Compound & Space group & Method & Remark & Formation energy from the elements [eV per atom] \\
\hline
RuYLa$_{2}$Ba & P4/mmm & HSE & doubtful: it includes the strain energy of another functional's geometry & -0.2 \\
Y3ScAs3S & Amm2 & HSE & - & -1.9 \\
Co$_{3}$Fe$_{2}$ & I4/mmm & r²SCAN & - & -0.2 \\
Ga$_{3}$InTeSeS$_{2}$ & Cm & rVV10 & - & -0.5 \\